Computed values

Within DFT-HSE06, NaLu2NbO6 (space group R3) (R3 order with 100% unlike pairs) is found to have a computed band gap of 5.53 eV.
Within DFT-HSE06, Ag2CdZn3Ga2S8 (space group P1) (at 8 GPa) is found to have a computed band gap of 3.01 eV.
Within DFT-HSE06, Hf5As4 (space group I4/m) is found to have a computed band gap of 0.00 eV.
In7NAs6 (space group R3m) (on the lattice of In7NP6) was studied in DFT-PBEsol, where its computed band gap equals 0.00 eV.
Ag5Cu3 (space group I4mm) (-3% uniaxial strain along [100]) was studied in MS0, where its computed band gap equals 0.00 eV.
Within DFT-PBEsol, BaHfN2O8 (space group P-3m1) is found to have a computed band gap of 3.11 eV.
Within rVV10, carbon dioxide (CO2) (space group P4_2/mnm) (started as P42/mnm) is found to have a computed band gap of 6.22 eV.
Within DFT-r2SCAN, YCoNi3Sn6 (space group Cm) (-2% biaxial strain in the (001) plane) is found to have a computed band gap of 0.00 eV.
Within DFT-PBEsol, Ta9Cu (space group Cmmm) (at 4.5 GPa) is found to have a computed band gap of 0.00 eV.
Within DFT-HSE06, BaCaSnO4 (space group Cmc2_1) is found to have a computed band gap of 4.25 eV.
Within TASK, calcium orthovanadate (Ca3V2O8) (space group C2) is found to have a computed band gap of 4.28 eV. In the lab, Ca3V2O8 (R3c) shows an optical gap of 3.5 eV (fundamental absorption boundary, optical absorption).
Within DFT-HSE06, Pt3Ni3Mg2 (space group Pmmm) is found to have a computed band gap of 0.00 eV.